Calculated properties

- AuIRb2 in Fm-3m: SevenNet-l3i5 (machine-learned potential) atomic volume 42.0 Å³ per atom
- GeSi5 in P3m1, (0001) plane strained biaxially by -1.5%: r2SCAN unit-cell parameter a 3.813 angstrom, lattice parameter c 9.534 angstrom, ρ 2.947 g/cm^3, mean nearest-neighbour distance 2.344 angstrom, minimum first-shell distance around Si 2.340 angstrom, maximum distance from Si to its first-shell neighbors 2.398 angstrom